Calculated properties

Compound; Functional; Segregation energy from the bulk [eV]; Shift of the electron barrier [eV]
B for Si in plane 4 (site 1, with 4 Si as neighbours) at a contact of amorphous Ti0.50Si0.50 on Si, sample 1; r2SCAN (our DFT code, unrelaxed); -0.7; 0.640
arsenic substituted for silicon at site 7 (next to 2 Ti and 4 Si) in atomic layer 2 of wide sample 1 of an amorphous Ti₀.₅₀Si₀.₅₀ contact on silicon; HSE06 (VASP, unrelaxed, spin: True); -0.53; -0.105